Computed values

PBEsol gives the band of the antisymmetric C-H stretch of CH3 bonded to C (the lower in wavenumber of 2 such; one mode per cell) at the reacting site after the step O-MoCl4* + BEt3 → O-MoEtCl3* + BEt2Cl (earlier: MoCl5 binds at O-H and loses Cl as HCl) on α-cristobalite SiO2(101) surface with 4.9 single silanol groups per nm² (simulation cell of 1.6 nm²) (remark: not checked against measurements; the product may have lower forms) an integrated IR absorption intensity per cell, polarised along the surface normal of 0.5 km/mol.